First-principles data

Formula & Symmetry & Theory & Result \\
\hline
orthorhombic MgPtP & Pmc21 & r2SCAN & nearest neighbours (Pt–P) 2.27 Å; nearest neighbours (Mg–P) 2.78 Å \\
orthorhombic HgSnSe & Cmme & r2SCAN+rVV10 & nearest neighbours (Sn–Se) 2.76 Å; nearest neighbours (Hg–Hg) 2.96 Å \\
monoclinic Fr2SnTe2Se & C2/m & r2SCAN+rVV10 & nearest neighbours (Sn–Se) 2.63 Å; nearest neighbours (Sn–Te) 2.69 Å; nearest neighbours (Fr–Te) 3.76 Å \\
LuNi7O12 & Im-3 & r2SCAN+U & nearest neighbours (Ni–O) 1.87 Å; nearest neighbours (Lu–O) 2.52 Å \\
cubic MgRhPtGa & F-43m & r2SCAN & nearest neighbours (Mg–Pt) 2.65 Å; nearest neighbours (Mg–Rh) 2.65 Å; nearest neighbours (Rh–Ga) 2.65 Å \\
trigonal YAg3Se3 & P-31m & r2SCAN & nearest neighbours (Ag–Se) 2.69 Å; nearest neighbours (Y–Se) 2.89 Å \\
monoclinic CoNi3Pt & P21/m & r2SCAN & nearest neighbours (Ni–Ni) 2.40 Å; nearest neighbours (Co–Ni) 2.45 Å; nearest neighbours (Co–Pt) 2.54 Å \\
monoclinic TaPd2Au2 & C2/m & r2SCAN & nearest neighbours (Ta–Pd) 2.76 Å; nearest neighbours (Au–Au) 2.80 Å \\